Calculated properties

surface-bound Ta(CH3)4Cl on aluminum-terminated Al3Ta(110) by optB88-vdW//rev-vdW-DF2 (remark: the same calculation in rev-vdW-DF2 missed its lab check) -> formation energy taking Ta(s), CH4(g), HCl(g) and H2(g) as the reference states 1.12 eV
Cl_O in amorphous In-Ga oxide (In:Ga = 3:1), mean over sites, Fermi level at the conduction band minimum, against ½Cl2 and ½O2 by HSE06 (relaxed in HSE06) (remark: a learned potential made the glass; not checked against measurements; some sites trap no further electrons) -> energy required to form the defect in charge state +1 2.09 eV
surface-bound SiHOH on silicon-terminated Mo3Si(110) by RPBE//rev-vdW-DF2 (remark: the same calculation in rev-vdW-DF2 missed its lab check; some starts fell apart, so it may be short-lived) -> energy of formation from H2O(g), SiH4(g) and H2(g) -1.19 eV
Mo(N(CH3)2)2 adsorbed on Mo(110) by optB88-vdW//rev-vdW-DF2 (remark: the same calculation in rev-vdW-DF2 missed its lab check) -> formation energy taking Mo(s), CH4(g), NH3(g) and H2(g) as the reference states 1.53 eV
CH2CHN adsorbed on Al/Ni-terminated NiAl(110) by r²SCAN+rVV10//rev-vdW-DF2 (remark: the same calculation in rev-vdW-DF2 missed its lab check) -> energy of formation from CH4(g), NH3(g) and H2(g) 2.52 eV
one extra H2O molecule (intact or dissociated into two OH groups) in amorphous In-Ga-Zn-O (In:Ga:Zn = 1:3:2), at a site beside a void where it rests at charge 0 as two hydroxyls, with O bonded to Ga at 1.86 Å, Zn at 1.94 Å, and O bonded to Ga at 1.87 Å, Fermi level at the conduction band minimum, against water vapour by HISS (remark: a learned potential made the glass; not checked against measurements, and a related check on crystals missed; without dispersion; one site in one model) -> energy required to form the defect in charge state 0 -0.64 eV
molecular N2 interstitial defect in a-Ga2O3, at a site beside a void where it rests at charge 0 as an N2 molecule, with N bonded to no metal, and N bonded to no metal, Fermi level at the conduction band minimum, against N2 gas by r²SCAN (remark: a learned potential made the glass; not checked against measurements; without dispersion; one site in one model) -> energy required to form the defect in charge state 0 1.33 eV
CCHCHCCHC adsorbed on the Ru(10-11) surface by RPBE//rev-vdW-DF2 (remark: the same calculation in rev-vdW-DF2 missed its lab check) -> E_f (vs. CH4(g), H2(g)) 6.52 eV
N_O in amorphous Ga-Zn oxide (Ga:Zn = 1:1), at an O site originally bonded to Ga at 1.91 Å, Zn at 1.98 Å, Zn at 2.00 Å, Zn at 2.02 Å, Fermi level at the conduction band minimum, against ½N2 and ½O2 by DD-PBE0 (remark: a learned potential made the glass; not checked against measurements, and a related check on crystals missed; a single hole may be bound too weakly; one site in one model) -> energy required to form the defect in charge state 0 4.92 eV
Si vacancy near the interface of coherently strained Si0.5Ge0.5 on a Si(001) substrate, 2.1 Å into the Si0.5Ge0.5 from interface 1, at a site bonded to 2 Ge + 2 Si, Fermi level at the VBM of Si0.5Ge0.5, against Si by HSE06 (remark: one site in one model; a nearby site is lower; a lower state of another sort isn't counted; not checked against measurements) -> formation energy of the 0 charge state 3.32 eV
Ga vacancy (V_Ga) near the heterojunction of pseudomorphic Al0.5Ga0.5N with GaN(0001), 6.0 Å into the Al0.5Ga0.5N from interface 2, the N face, (000-1), of GaN against Al0.5Ga0.5N, at a site bonded to 4 N, Fermi level at the VBM of GaN, against α-Ga by HSE06 (remark: one site in one model; a hybrid's energy for a metal is a doubtful reference; not checked against measurements) -> formation energy of the 0 charge state 7.82 eV, formation energy of the -1 charge state 9.00 eV, formation energy of the -2 charge state 10.58 eV
HCOO adsorbed on the W(110) surface by r²SCAN+rVV10//rev-vdW-DF2 (remark: the same calculation in rev-vdW-DF2 missed its lab check) -> energy of formation from H2O(g), CH4(g) and H2(g) -0.21 eV
CH3NC(CH3)N adsorbed on Ru/Si-terminated CsCl-type RuSi(110) by optB88-vdW//rev-vdW-DF2 (remark: the same calculation in rev-vdW-DF2 missed its lab check) -> energy of formation from CH4(g), NH3(g) and H2(g) 2.96 eV
Si adatom on Rh(111) by rev-vdW-DF2 (remark: this method missed its lab check) -> E_f (vs. SiH4(g), H2(g)) -1.49 eV
SiH2Br(ads) on the mixed Sc–Si termination of ScSi(010) (unit cell edges c < a < b) by optB88-vdW//rev-vdW-DF2 (remark: the same calculation in rev-vdW-DF2 missed its lab check; a bond is so stretched that an adsorbate may be little more than its pieces; some starts fell apart, so it may be short-lived) -> energy of formation from SiH4(g), HBr(g) and H2(g) -2.78 eV
H at an interstitial site in a-In2O3, mean over sites, Fermi level at the conduction band minimum, against ½H2 by HISS (remark: a learned potential made the glass; not checked against measurements) -> energy required to form the defect in charge state +1 -1.06 eV, formation energy in charge state -1 (hydride configurations only for charge -1) 1.11 eV
N_O in a-InGaZnO4 (cooling rate 270 K/ps), at an O site originally bonded to Ga at 1.90 Å, Zn at 1.98 Å, Zn at 2.05 Å, In at 2.19 Å, Fermi level at the conduction band minimum, against ½N2 and ½O2 by HSE06 (remark: a learned potential made the glass; not checked against measurements, and a related check on crystals missed; a single hole may be bound too weakly; one site in one model) -> energy required to form the defect in charge state 0 4.77 eV
SiH(CH3)2 adsorbed on the Co(0001) surface by optB88-vdW//rev-vdW-DF2 (remark: the same calculation in rev-vdW-DF2 missed its lab check) -> energy of formation from CH4(g), SiH4(g) and H2(g) -0.91 eV
SiHN(CH3)2 on the Si-terminated (021) facet of TiSi2 in the C49 structure (axis convention a < c < b) by RPBE//rev-vdW-DF2 (remark: the same calculation in rev-vdW-DF2 missed its lab check) -> ΔE_form (ref. CH4(g), NH3(g), SiH4(g), H2(g)) 1.82 eV
H adatom on the Si-terminated (111) surface of CoSi2 by optB88-vdW//rev-vdW-DF2 (remark: the same calculation in rev-vdW-DF2 missed its lab check) -> energy of formation from H2(g) -0.31 eV
oxygen interstitial (O_i) in a-In-Ga-Zn-O with In:Ga:Zn = 2:3:1, at a site where it rests at charge 0 as a peroxide ion, with O bonded to In at 2.12 Å, In at 2.19 Å, and O bonded to Ga at 2.00 Å, Ga at 2.03 Å, Fermi level at the conduction band minimum, against ½O2 by HSE06 (remark: a learned potential made the glass; not checked against measurements, and a related check on crystals missed; one site in one model) -> energy required to form the defect in charge state 0 1.12 eV, energy required to form the defect in charge state -2 -1.28 eV
O vacancy near the interface of SiO2 on Si0.75Ge0.25(110) strained to Si, 5.5 Å into the amorphous SiO2 from interface 2, at a site bonded to 2 Si, Fermi level at the VBM of Si0.75Ge0.25, against O2 molecules by r²SCAN (remark: one site in one model; not converged with the cell's size; not checked against measurements) -> formation energy of the +2 charge state 9.02 eV
N on O's site in amorphous In-Zn oxide (In:Zn = 5:1), at an O site originally bonded to Zn at 1.90 Å, In at 2.09 Å, In at 2.22 Å, Fermi level at the conduction band minimum, against ½N2 and ½O2 by r²SCAN (remark: a learned potential made the glass; not checked against measurements, and a related check on crystals missed; one site in one model) -> energy required to form the defect in charge state -1 5.07 eV
CHCHCHCHCHCH/γ-TiAl(110) (Al-terminated) by optB88-vdW//rev-vdW-DF2 (remark: the same calculation in rev-vdW-DF2 missed its lab check) -> E_f (vs. CH4(g), H2(g)) 6.29 eV
adsorbed MoN(PF3)2 on β-phase Mo2N(001) with a mixed Mo–N termination by rev-vdW-DF2 (remark: this method missed its lab check) -> formation energy E_f with respect to solid molybdenum and gaseous HF, PH3, NH3 and H2 -4.47 eV
surface-bound CCN on silicon-terminated NbSi2(10-12) by optB88-vdW//rev-vdW-DF2 (remark: the same calculation in rev-vdW-DF2 missed its lab check; the surface itself rearranges) -> energy of formation from CH4(g), NH3(g) and H2(g) 2.87 eV
oxygen vacancy in amorphous In–Ga–Zn–O (In:Ga:Zn = 3:1:1), mean over 3 sites with 3 In + 1 Ga around the O site, Fermi level at the conduction band minimum, against ½O2 by HSE06 (remark: a learned potential made the glass; not checked against measurements; some of its traps are shallow in r2SCAN, and may ionise in a larger cell) -> energy required to form the defect in charge state 0 3.72 eV
CHNHCHC adsorbed on the Ni(111) surface by rev-vdW-DF2 (remark: this method missed its lab check) -> energy of formation from CH4(g), NH3(g) and H2(g) 3.85 eV
oxygen interstitial (O_i) in a-In-Ga-Zn-O with In:Ga:Zn = 2:1:1, at a site where it rests at charge 0 as a peroxide ion, with O bonded to Zn at 2.09 Å, Zn at 2.13 Å, In at 2.36 Å, and O bonded to Ga at 1.95 Å, Zn at 2.08 Å, In at 2.36 Å, Fermi level at the conduction band minimum, against ½O2 by r²SCAN (remark: a learned potential made the glass; not checked against measurements, and a related check on crystals missed; one site in one model; includes a lasting rearrangement of the glass) -> energy required to form the defect in charge state -2 -0.76 eV
interstitial O2 in an amorphous In–Ga–Zn oxide with atomic ratio In:Ga:Zn = 4:1:1, at a site beside a void where it rests at charge 0 as a triplet O2 molecule, with O bonded to no metal, and O bonded to In at 2.48 Å, Fermi level at the conduction band minimum, against O2 gas by DD-PBE0 (remark: a learned potential made the glass; not checked against measurements, and a related check on crystals missed; without dispersion; one site in one model) -> energy required to form the defect in charge state 0 1.54 eV
CH on the (111) surface of iridium precovered with 16.5 silicon atoms per nm², 1.03 nm² cell by RPBE//rev-vdW-DF2 (remark: the same calculation in rev-vdW-DF2 missed its lab check on clean surfaces; the surface itself rearranges; the layer rearranges into a lower form than its reference; the layer has a lower arrangement that the search missed; the layer is metastable) -> E_f (vs. CH4(g), H2(g)) 0.44 eV, ΔE_ads relative to the clean surface (positive = weaker adsorption) -0.38 eV
SiH2 adsorbed on Ni/Si-terminated NiSi(010) (axes b < a < c) by rev-vdW-DF2 (remark: this method missed its lab check) -> E_f (vs. SiH4(g), H2(g)) -1.14 eV